{"formula": "In5Pd2Ba", "sg": "#71", "case": "(103) surface plane", "xc": "r2SCAN", "adsorption energy of whole H2S in r2SCAN [eV]": -0.50}
{"formula": "ZnTi4Ge7", "sg": "#119", "xc": "r2SCAN", "magnetic moment [μB per atom]": 0.0}
{"formula": "ZrNbO4F", "sg": "P2221", "xc": "r2SCAN", "cohesive energy [eV/atom]": 6.68}
{"formula": "In4HgTe3", "sg": "#215", "xc": "r2SCAN+rVV10", "shear modulus [GPa]": 6, "Young's modulus [GPa]": 18}
{"formula": "FeSi4P4", "sg": "#1", "xc": "r2SCAN+rVV10", "density [g/cm³]": 3.41, "energy above competing phases [meV/atom]": -38, "cohesive energy [eV/atom]": 4.54}
{"formula": "Zn2GeS4", "sg": "#121", "case": "(101) surface plane", "xc": "r2SCAN", "adsorption energy of whole H2 in r2SCAN [eV]": -0.09}
{"formula": "As4Se3", "sg": "#62", "xc": "r2SCAN+rVV10", "formation energy [eV per atom]": -0.1}
{"formula": "CoFe9Mn3", "sg": "#1", "case": "(001) surface plane", "xc": "r2SCAN", "surface energy [J/m²]": 2.5}